Calculated properties

At the hybrid DFT (HSE06) level, Cd6HgTe7 (R3m) shows a theoretical band-gap energy of 1.06 eV.
According to DFT (PBEsol), Y3Ni4Pb4 (Immm) (fixed Y3Ni4Ge4 cell) has a theoretical band-gap energy of 0.00 eV.
According to hybrid DFT (HSE06), TiNi7 (P-6m2) has a theoretical band-gap energy of 0.00 eV.
According to HSE12s, Fe2CoMn3 (P2/m) (at a pressure of 4 GPa) has a theoretical band-gap energy of 0.00 eV.
At the hybrid DFT (HSE06) level, K2Sb2SSe3 (P1) (at a pressure of 8 GPa) shows a theoretical band-gap energy of 1.06 eV.
According to evGW0@r2SCAN, CaGe4O9 (C2) ((010) biaxial strain, ε_∥ = +1%, ε_⊥ = 0) has a theoretical band-gap energy of 5.89 eV.
At the PBEsol+DMFT level, Rh3IrAl4 (P4/mmm) shows a theoretical band-gap energy of 0.00 eV.
At the hybrid DFT (HSE06) level, TiZr3S6Se2 (R-3m) shows a theoretical band-gap energy of 0.56 eV.
At the hybrid DFT (HSE06) level, zircon-type gadolinium orthovanadate (under biaxial strain of -0.75% in the (100) plane) shows a theoretical band-gap energy of 4.47 eV.
At the hybrid DFT (HSE06) level, Co4AgRu5 (P4/mmm) (+2% uniaxial strain along [100], other dimensions held) shows a theoretical band-gap energy of 0.00 eV.
According to hybrid DFT (HSE06), Ca4Zr3O10 (I4/mmm) has a theoretical band-gap energy of 4.72 eV.
At the hybrid DFT (HSE06) level, SrPd2GaAl (I-4m2) shows a theoretical band-gap energy of 0.00 eV.